Simulation summary

Q: What does TASK on r²SCAN geometries give for hexagonal InN (P63mc) with S substituting for 6.25% of the N atoms (2.0×10²¹ cm⁻³) (periodic neutral impurities, r2SCAN lattice of the undoped host, spin-orbit coupling neglected) (remark: not checked against measurements)?
A: The number of free electrons per dopant atom is 1.